DFT results

crystal  space group  system  method  remark  result
orthorhombic Zr3Ni4Si4  Immm, no. 71  neutral silicon self-interstitial (Si_i), 33-atom cell, from the pure elements  DFT (LDA)  doubtful: it includes the strain energy of another functional's geometry  defect formation energy 1.4 eV
AgF  P63/mmc  neutral F interstitial, 36-atom cell, F-rich  hybrid DFT (HSE06)  doubtful: it includes the strain energy of another functional's geometry  defect formation energy 0.6 eV
trigonal Fr3TeSe  P3, no. 143  neutral francium vacancy (VFr) (site 2 of 2), 30-atom cell  hybrid DFT (HSE06)  doubtful  total spin moment ms of the cell 1 Bohr magnetons
tetragonal Rh4Pt  I4/m, no. 87  (001) face, 7.6 Å film  DFT (LDA)  -  density of states within about 0.2 eV of the Fermi energy 1.838 states/eV per atom